Simulation summary

Compound; Case; Method; Remark; Solute contribution to the specific grain boundary resistance [fΩ m²]; Resistance–area product (RA) [fΩ m²]; Average probability of electron reflection [%]; G/A (Landauer) [×10¹⁵ S/m²]
Cl at the Σ11 STGB (boundary plane (332), tilt axis [1-10]) in fcc Cu; replacing Cu, 3.34 solute atoms per nm²; LAK + Landauer transport; "the same calculation in r2SCAN missed its lab check on pure metals' clean boundaries; the solute changed the boundary's structure; may not be converged"; 0.345; 0.532; 37.3; 0.7024